Calculations on ordered Hf₀.₂₅Zr₀.₇₅Si₂ (Cm) (Imm2 configuration) with HSE06 yield an electronic density of states near the Fermi level (within about 0.4 eV) of 0.224 states/eV per atom. With LDA, we obtain for As1 Sb1 (Pmma) (Pmma chemical order, 33% hetero-pairs) (remark: doubtful) an electronic density of states near the Fermi level (within about 0.4 eV) of 0.214 states/eV per atom. With optB88-vdW, we obtain for Mo1 Pd1 S4 (P2₁/c) (using the MoPdSe₄ cell parameters) an electronic density of states near the Fermi level (within about 0.4 eV) of 0.628 states/eV per atom. Calculations on Ir1 Mn1 Pt6 (I4/mmm) (+1.2% isotropic strain within the (001) plane) with PBEsol yield an electronic density of states near the Fermi level (within about 0.4 eV) of 1.062 states/eV per atom, a largest local magnetic moment (spin contribution) of 3.950 μ_B, a strain energy of 4.375 meV per atom and an avg. in-plane stress (+ = tension) of 3.830 GPa.